Simulation summary

Crystal & System & Method & Remark & ¹⁷O quadrupolar coupling constant C_Q [MHz] \\
\hline
a-InGaZnO4 & O atom (bonded to 1 In, 1 Ga and 1 Zn; to 1 In, 1 Ga and 2 Zn without the defect; 2.83 Å from the defect) at an O vacancy (charge +2; the missing O was bonded to 3 In and 1 Zn; nearest metals In at 2.2 Å, In at 2.4 Å, Zn at 2.5 Å, In at 2.5 Å and Zn at 3.1 Å) & LAK on r2SCAN geometries & such values missed their lab check; a learned potential made the glass & 4.27 \\